DFT results

[optB88-vdW] tetragonal BaAg2InSe4 (#121) (remark: doubtful: the average over energy may be far from the value at the Fermi level itself, and can even change the other way): density of electronic states g(E) within roughly 0.4 eV on either side of the Fermi level = 0.287 states/eV per atom
[LAK] tetragonal Mg5RhAg (#123), Ag-site Pb, site fraction 1/4: density of electronic states g(E) within roughly 0.4 eV on either side of the Fermi level = 0.377 states/eV per atom
[DFT-PBEsol] tetragonal Pd7AgSe2 (#139), neutral Pd vacancy (11-fold site), 30 atoms/cell: density of electronic states g(E) within roughly 0.4 eV on either side of the Fermi level = 0.651 states/eV per atom
[DFT-HSE06] trigonal La3PSe2 (#164), neutral interstitial N, 24 atoms/cell: density of electronic states g(E) within roughly 0.4 eV on either side of the Fermi level = 0.258 states/eV per atom
[v2-sregTM] tetragonal Ti2IrRhNi2Al2 (#115), neutral Al vacancy, 32 atoms/cell: density of electronic states g(E) within roughly 0.4 eV on either side of the Fermi level = 0.758 states/eV per atom
[DFT-PBEsol] trigonal LaYGa2Al2 (#164), neutral La self-interstitial, 24 atoms/cell: density of electronic states g(E) within roughly 0.4 eV on either side of the Fermi level = 0.439 states/eV per atom
[DFT-HSE06] monoclinic W3P (#5), P-site S, site fraction 1/8: density of electronic states g(E) within roughly 0.4 eV on either side of the Fermi level = 0.479 states/eV per atom
[DFT-PBEsol] VCo2Sn3 (Cmmm): density of electronic states g(E) within roughly 0.4 eV on either side of the Fermi level = 0.963 states/eV per atom, spin polarisation in the vicinity of the Fermi level = 24.54 %, highest spin moment of any atom = 1.205 Bohr magnetons
[HSEsol] tetragonal Mg3La4Ag (#123), Ag-site Hg, site fraction 1/4: density of electronic states g(E) within roughly 0.4 eV on either side of the Fermi level = 0.832 states/eV per atom
[DFT-HSE06] monoclinic GeSi4C4Sn (#8), Ge-site Ga, site fraction 1/5: density of electronic states g(E) within roughly 0.4 eV on either side of the Fermi level = 0.076 states/eV per atom
[DFT-PBEsol] orthorhombic Y6Au5Sn (#65), neutral antisite Sn on the Au sublattice (site 2 of 3), 36 atoms/cell: density of electronic states g(E) within roughly 0.4 eV on either side of the Fermi level = 0.755 states/eV per atom
[DFT-PBEsol] monoclinic GaAl3N3P (#8): density of electronic states g(E) within roughly 0.4 eV on either side of the Fermi level = 0.127 states/eV per atom
[DFT-HSE06] orthorhombic Ag5In3 (#65): density of electronic states g(E) within roughly 0.4 eV on either side of the Fermi level = 0.272 states/eV per atom
[DFT-PBEsol] trigonal HfPtGe (#157), neutral Hf vacancy, 27 atoms/cell: density of electronic states g(E) within roughly 0.4 eV on either side of the Fermi level = 0.433 states/eV per atom
[OFR2] Cu3Au-type Ni3In, In-site Ga, site fraction 1/8: density of electronic states g(E) within roughly 0.4 eV on either side of the Fermi level = 0.940 states/eV per atom, spin polarisation in the vicinity of the Fermi level = -33.80 %, net μ_spin per cell = 6.244 Bohr magnetons, highest spin moment of any atom = 0.307 Bohr magnetons
[DFT-r2SCAN] cubic TiMo2Mn (#216), Mn-site vanadium, site fraction 1/8: density of electronic states g(E) within roughly 0.4 eV on either side of the Fermi level = 0.733 states/eV per atom